Calculated properties

Crystal; Space group; System; Method; Remark; Result
the gas-phase reaction Rh(MeCp)(cod) → Rh(cod) + MeCp; -; cod: 1,5-cyclooctadiene; a collision-limit estimate on r2SCAN-D4//PBE0-D3(BJ); not checked against measurements; "log10 of an upper bound on the high-pressure rate constant in s⁻¹ at 200 °C -20.2; log10 of an upper bound on the high-pressure rate constant in s⁻¹ at 300 °C -13.0; log10 of an upper bound on the high-pressure rate constant in s⁻¹ at 400 °C -7.9"
surface step Rh(CH₂CHCH₂)* + H* → Rh* + CH₃CHCH₂* on a Rh(111) surface; -; -; harmonic transition-state theory on optB88-vdW//rev-vdW-DF2; "the same calculation in rev-vdW-DF2 missed its lab check on barriers; the saddle is only one stage's, and another may be higher; DFT didn't follow the whole path"; "log₁₀(k1/s⁻¹), forward step, per site with θ = 1 for each adsorbed reactant, T = 200 °C 4.3; log₁₀(k1/s⁻¹), forward step, per site with θ = 1 for each adsorbed reactant, T = 300 °C 5.7; log₁₀(k1/s⁻¹), forward step, per site with θ = 1 for each adsorbed reactant, T = 400 °C 6.7; log10 of the reverse rate coefficient in s⁻¹ per surface site at 300 °C, for unit coverages of the reacting species 10.7"
InGaZnO₄ (amorphous, quench rate = 270 K/ps); -; O atom (bonded to 2 In, 1 Ga and 1 Zn at 1.94 to 2.19 Å), quenched sample no. 5, free of defects; r2SCAN with semicore states; "such values missed their lab check; a learned potential made the glass"; ¹⁷O quadrupolar coupling constant C_Q 0.86 MHz
clean Ru(0001) surface; -; "reaction Hf(OtBu)4 → C16H35HfO4* + H* (by C-H scission; Hf(OtBu)4 = tetrakis(tert-butoxo)hafnium) at a full inhibitor layer of acetylacetone (enol) (bound by Hacac → C5H7O2* + ½ H2; 2.5 per nm²), less one molecule per cell,, surface cell area 1.57 nm²"; optB88-vdW//r2SCAN+rVV10; not checked against measurements; "apparent activation energy relative to the separated reactants -0.29 eV; activation energy Ea referenced to the adsorbed state 1.24 eV; transition-state energy difference between the inhibited and uninhibited surfaces (inhibited − uninhibited, each at its best site) 1.43 eV; reaction energy from the separated reactants to the adsorbed products -0.97 eV"
gaseous CH2BrI⁺; -; doublet, rearranged, cation of: bromoiodomethane; ωB97X-D3(BJ); -; "Hirshfeld atomic charge of C -0.03 e; charge on each hydrogen atom by Hirshfeld partitioning 0.10 e; Hirshfeld atomic charge of Br 0.29 e; Hirshfeld atomic charge of I 0.53 e; spin population (Hirshfeld) of the carbon atom 0.02; spin population (Hirshfeld) of each hydrogen atom 0.00"
(Ca, Ti)-codoped w-AlN with Ca on 16.7% and Ti on 16.7% of cation sites; -; no applied stress, one SQS realization with cell contents Al₃₂Ca₈Ti₈N₄₈; r2SCAN+rVV10; -; "effective number of nearest neighbors of N 3.5; average bond length of N 1.918 Å"
cobalt disilicide; Fm3̄m, no. 225; randomly distributed substitutional C on Si sites, 5.8 defects per 100 lattice sites, i.e. 9% of the Si sublattice; DFT (PBEsol); "many defects may have changed form on relaxing; not fully relaxed"; "typical spacing from one carbon atom to the closest other carbon atom 3.39 Å; typical dNN(C→Co) 1.95 Å; typical dNN(C→Si) 2.15 Å; typical spacing from one cobalt atom to the closest other cobalt atom 3.43 Å; typical dNN(Co→Si) 2.24 Å; typical spacing from one silicon atom to the closest other silicon atom 2.53 Å"
clean Cu(111) surface; -; trichloro(cyclopentadienyl)hafnium adsorbed, A = 0.88 nm², P = 10 Pa; transition-state theory on optB88-vdW//r2SCAN+rVV10; not checked against measurements; log10 θeq of the intact molecule at 250 °C, neglecting reactions -7.6
electron-attachment-induced NO loss from gas-phase Co(CO)(NO)(PH₃) giving Co(CO)(PH₃)⁻; -; -; B2GP-PLYP-D3(BJ)//ωB97X-D3(BJ); "not checked against measurements; a ground state's spin is unsure; an electronic state is unsure; a structure keeps a stray imaginary mode"; thermodynamic threshold (T = 0 K) 2.05 eV
β-phase Si₃N₄(0001) covered by 6.0 OH and 6.0 NH per nm²; -; reaction O-H* + Mo(NtBu)2(NMe2)2 → O-Mo(NtBu)(NHtBu)(NMe2)2* (Mo(NtBu)2(NMe2)2 = bis(tert-butylimido)bis(dimethylamido)molybdenum), surface cell area 1.50 nm²; optB88-vdW//r2SCAN+rVV10; "r2SCAN+rVV10 missed its lab check on barriers; a lower path may exist; the slab has a lower form"; "activation energy Ea referenced to the adsorbed state 0.55 eV; apparent activation energy relative to the separated reactants -0.76 eV"
gas-phase ion-pair formation e⁻ + Mo(EtCp)(NO) → Mo(EtCp)⁺ (rearranged) + NO⁻ + e⁻; -; -; PBE0-D3(BJ)//ωB97X-D3(BJ); "not checked against measurements; a ground state's spin is unsure"; thermodynamic threshold (T = 0 K) 8.95 eV
amorphous SiOCN with 11% H (modelled as Si40O40N18C10H14); -; one CO2 molecule; r2SCAN on r2SCAN+rVV10 geometries; "not checked against measurements; the glass is a bond-switching model; for the intact gas, which may also react with the glass"; ΔE_sol (free gas → lowest-energy site, negative if exothermic, median over 5 cells) -0.23 eV
gaseous ReF4; -; name: rhenium tetrafluoride; CCSD(T)//ωB97X-D3(BJ); not checked against measurements; "adiabatic ionization energy 9.91 eV; EA_vert 2.99 eV"
the aqueous cleavage of the Al-N bond of Al(OH)2(H2O)-NHAl(OH)2(H2O) (a cluster model of AlN) by H2PO4⁻; -; 3 further explicit waters, etchant at 1 mol/L, an alternative to the lowest path found, a path on which the metal first binds the new group; ωB97M-V/SMD//B3LYP-D4; "this method missed its lab check; the metal has fewer neighbors than in many solids, so may react far more easily than its film; the metal may hold too few waters; ωB97M-V's barriers on metals are below measured ones; forms with a further bridge, which can be much lower, were left out"; overall free-energy barrier ΔG‡ (25 °C, largest climb from the reactants or any earlier minimum) 44.0 kJ/mol
C2H5 adsorbed on Si-terminated ZrSi2(021) (axes c < a < b); -; -; rev-vdW-DF2; this method missed its lab check; ΔEf [CH₄(g)/H₂(g) reference] 0.28 eV
amorphous 1:4:1 indium-gallium-zinc oxide; -; "H atom (neighbours Zn at 2.04 Å (which has 5 O), Ga at 2.14 Å (5 O); nearest O at 2.18 and 2.36 Å) with the most spin in its sphere at interstitial H (charge 0; as H on metal; nearest metals Zn at 2.0 Å, Ga at 2.1 Å, Ga at 2.6 Å, Ga at 2.9 Å and Ga at 3.2 Å)"; r2SCAN meta-GGA; "a learned potential made the glass; this form is never the stable one in HSE06"; "A_iso(¹H) 1142 MHz; principal ¹H hyperfine coupling constant of least magnitude 1138 MHz; second-strongest principal hyperfine coupling to the hydrogen-1 nucleus 1144 MHz; largest-magnitude principal value of the ¹H hyperfine tensor 1145 MHz"
wurtzite Al₀.₆₇Sc₀.₃₃N(0001) capacitor with short-circuited Pt(111) electrodes; -; 8 cation planes thick, ordered alloy with zigzag chains of the rarer cation, fcc Pt strained to fit the film, single domain, with 1 N added for each outermost cation at its top interface, polarized toward the top interface, at the interface that the polarization points away from; r2SCAN+rVV10; not checked against measurements; "area-normalised count of contacts from film nitrogen to electrode platinum 10.9 per nm²; minimum distance between N in the film and Pt in the electrode 2.09 Å; average N(film)–Pt(electrode) contact distance 2.12 Å; area-normalised count of contacts from film scandium to electrode platinum 14.5 per nm²; minimum distance between Sc in the film and Pt in the electrode 2.66 Å; average Sc(film)–Pt(electrode) contact distance 3.32 Å"
hydrogenated amorphous silicon carbonitride (SiCN:H) with 21% H (modelled as Si46N32C26H28); -; reaction Si-N + H2O → Si-OH + H-N of one molecule with one Si-N bond, at one 1.79 Å bond picked for a low transition state and for a low product, with the attacked Si bonded to 1 H and 3 N, and the leaving N to 3 Si at angles of 89° and 120° to the bond; r2SCAN+rVV10; "this method missed its lab check on reaction energies; the glass is a bond-switching model; this glass's gap and easiest reactions may be those of defects"; ΔE_rxn (vs. free molecule + empty glass, negative = favourable) -1.79 eV
the second transition state in the aqueous cleavage of the Si-Si bond of Si(SiH3)(OH)F-SiH3 (a cluster model of silicon) by F⁻; -; "3 further explicit waters, etchant at 1 mol/L, associative path; at this point: Si-Si breaks"; B3LYP-D4/C-PCM; -; "Si–Si_LG distance (LG: leaving group) 3.229 Å; magnitude of the imaginary frequency ν‡ 102 cm^-1"
gaseous AsMe2F; -; -; PBE0-D3(BJ); -; "magnitude of the dipole moment 2.49 D; HOMO level -7.21 eV; theoretical HOMO–LUMO gap 6.77 eV; vibrational zero-point energy 198.6 kJ/mol; standard molar entropy at 298 K 332 J/(mol K); harmonic frequency of the mode with the highest IR intensity 643 cm^-1"
gas-phase dissociation BCl2(StBu)⁻ → BCl2⁻ + StBu; -; -; ωB97M-V//ωB97X-D3(BJ); not checked against measurements; dissociation energy at 0 K 3.26 eV
gas-phase reaction PMe2(iBu) → PMe2 + iBu; -; -; a collision-limit estimate on PBE0-D3(BJ); not checked against measurements; "log10 of an upper bound on the high-pressure rate constant in s⁻¹ at 200 °C -11.8; log10 of an upper bound on the high-pressure rate constant in s⁻¹ at 300 °C -6.2; log10 of an upper bound on the high-pressure rate constant in s⁻¹ at 400 °C -2.3"
the reaction CH3CCH* → CH2CCH* + H* on Al-terminated RuAl(100); -; -; RPBE//rev-vdW-DF2; "not checked against measurements; the program warned about an electronic state"; ΔEr (each adsorbed species calculated separately) 0.38 eV
Nb3Se4; P63/m; r2SCAN structure; HSE06 hybrid DFT; -; "resistivity–mean free path product for transport along a, constant-λ approximation 508 ×10⁻¹⁶ Ω m²; ρ₀λ product along c (constant mean free path approximation) 19.1 ×10⁻¹⁶ Ω m²; constant-mean-free-path ρλ (harmonic mean over the three principal axes) 53.3 ×10⁻¹⁶ Ω m²"